{"formula": "tetragonal AlHf6In", "sg": "P4/mmm", "case": "neutral Al antisite on the Hf site (Al(Hf)) (next to 4 Al and 8 Hf), 32 atoms per supercell", "xc": "DFT (r2SCAN)", "D(E) averaged from about 0.4 eV below to about 0.4 eV above E_F [states/eV per atom]": 0.812}
{"formula": "monoclinic CN4Na4Si", "sg": "C2/m", "xc": "AM05", "remark": "doubtful: it includes the strain energy of another functional's geometry", "enthalpy of formation [eV atom⁻¹]": -0.23}
{"formula": "PuRu2Si2", "sg": "I4/mmm", "case": "(100) surface, 8.2 Å film", "xc": "DFT-PBEsol", "work function Φ [eV]": 4.41}
{"formula": "In2Ga3N5", "sg": "Imm2", "case": "neutral Ga vacancy (site 2 of 2), 30-atom cell", "xc": "DFT-PBEsol", "total magnetization of the cell [Bohr magnetons]": 2.969, "maximum atom-resolved spin moment [Bohr magnetons]": 0.533}
{"formula": "AuCu5Sn4", "sg": "P1", "xc": "DFT (r2SCAN)", "a-axis lattice constant [angstrom]": 4.117, "cell length b [angstrom]": 5.304, "c-axis lattice parameter [angstrom]": 8.237}
{"formula": "orthorhombic Fe2PbSn3", "sg": "Fmm2", "xc": "DFT (r2SCAN)", "atomic volume [A^3/atom]": 20.3}
{"formula": "hexagonal MnN2W", "sg": "P63/mmc", "case": "Cr substitutional on W (Cr(W)), on 1 of 8 sublattice sites", "xc": "HSE03", "remark": "doubtful: the result may owe much to the strain of another method's geometry", "total magnetization of the cell [Bohr magnetons]": 39.24}
{"formula": "monoclinic GeMg2O8Sn2", "sg": "C2/m", "xc": "rev-vdW-DF2", "calculated direct band gap [eV]": 2.537}